formula  case  method  remark  result
amorphous In-Ga oxide (In:Ga = 2:1)  In atom (bonded to 6 O; 3.37 Å from the defect) at an O vacancy (charge 0; the missing O was bonded to 2 In and 1 Ga; nearest metals Ga at 1.6 Å, In at 2.0 Å, In at 2.6 Å, In at 3.1 Å and In at 3.4 Å)  r2SCAN  such values missed their lab check, which had only other elements; a learned potential made the glass  ¹¹⁵In quadrupolar coupling constant C_Q -183 MHz; electric field gradient asymmetry parameter 0.80
amorphous In2O3  In atom (bonded to 6 O; 2.51 Å from the defect) at interstitial H (charge -1; as a hydroxyl; nearest metals In at 2.5 Å, In at 2.6 Å, In at 2.6 Å, In at 2.7 Å and In at 3.0 Å)  LAK on r²SCAN geometries  such values missed their lab check, which had only other elements; a learned potential made the glass; it may ionize in a larger cell; metals trap two of the electrons, and in HSE06 such forms are almost never as stable as charge +1; includes a lasting rearrangement of the glass  ¹¹⁵In quadrupolar coupling constant C_Q 179 MHz
amorphous In-Ga oxide (In:Ga = 3:1)  In atom (neighbours O at 2.04, 2.15, 2.17, 2.21 and 2.27 Å; nearest metal Ga at 2.97 Å; 2.4 Å from the defect) at an O vacancy (charge +2; the missing O was bonded to 2 In and 1 Ga; nearest metals In at 2.3 Å, Ga at 2.3 Å, In at 2.4 Å, Ga at 3.2 Å and In at 3.4 Å)  LAK on r²SCAN geometries  such values missed their lab check, which had only other elements; a learned potential made the glass; includes a lasting rearrangement of the glass  ¹¹⁵In quadrupolar coupling constant C_Q 341 MHz; electric field gradient asymmetry parameter 0.57
amorphous In-Ga-Zn oxide (In:Ga:Zn = 10:1:1)  In atom (bonded to 5 O; 2.94 Å from the defect) at an O vacancy with one H 2.6 Å away (charge -1; as H on metal; the missing O was bonded to 3 In; the metals nearest to the vacant site are In at 1.9 Å, In at 2.2 Å, In at 2.3 Å, In at 2.9 Å and Zn at 3.2 Å)  LAK on r²SCAN geometries  such values missed their lab check, which had only other elements; a learned potential made the glass; it may ionize in a larger cell; metals trap two of the electrons, and in HSE06 such forms are almost never as stable as charge +1  ¹¹⁵In quadrupolar coupling constant C_Q -181 MHz